| formula | space group | system | functional | remark | result |
|---|---|---|---|---|---|
| amorphous Ga-Zn-O with Ga:Zn = 1:1 | - | Ga atom (with a share of the trapped electrons; neighbours O at 1.83, 1.87 and 1.92 Å; nearest metal Zn at 2.48 Å; 1.68 Å from the defect) at an O vacancy (charge 0; the missing O was bonded to 1 Ga and 2 Zn; nearest metals Zn at 1.4 Å, Ga at 1.7 Å, Zn at 1.9 Å, Ga at 3.1 Å and Ga at 3.4 Å) | DFT-r2SCAN | not checked against measurements; a learned potential made the glass; with the core hole its sign may differ | Ga 1s binding energy shift in the initial-state approximation, relative to the Ga mean in the pristine film 0.05 eV; defect-induced initial-state shift in the Ga 1s binding energy of the same atom 0.16 eV |
| amorphous GeSe | - | reaction Ge-Ge + H2O → Ge-OH + H-Ge of one molecule with one Ge-Ge bond, at one 2.5 Å bond picked as typical, with the attacked Ge bonded to 2 Se and 2 Ge, and the leaving Ge to 2 Se and 2 Ge at angles of 92°, 99° and 144° to the bond, with the molecule beside it, before it reacts | r²SCAN+rVV10 | a learned potential made the glass | Ge···Ge separation between the attacked centre and the departing atom 2.50 Å; distance of the molecule's oxygen atom from the attacked germanium atom 4.61 Å; O(molecule)–H(transferred) distance 0.98 Å; leaving Ge–transferred H separation 4.14 Å |
| tetragonal HfSiO₄ | I4₁/amd | iron dopant on a hafnium site (Fe(Hf)), charge 0, spin 3, about C1 symmetry, nucleus: O with 1 Si at 1.67 Å and 1 Hf at 2.14 Å, 2.8 Å from the atom with the most spin | PBEsol on HSE06 geometries | the ground state is unsure; not a gapped ground state in this method | isotropic ¹⁷O hyperfine constant A_iso -4.15 MHz; anisotropic part b of the ¹⁷O hyperfine interaction (A∥ = a_iso + 2b) -12.6 MHz; ¹⁷O CQ -6.82 MHz; spin density integrated over the atom's Voronoi cell 0.483 electrons |
| vapor-phase conversion of RuCl₄ to Ru(CH₃N(CH₃)NH)Cl₃ by protonolysis with (CH₃)₂NNH₂ (byproduct HCl) | - | - | ωB97X-D3(BJ) | a ground state's spin is unsure | Ru–Cl bond distance (reacting bond, first reactant) 2.16 Å; Mayer bond order of the first reactant's reacting ruthenium–chlorine bond 1.10; atomic charge of Ru in the first reactant from Hirshfeld population analysis 0.51 e |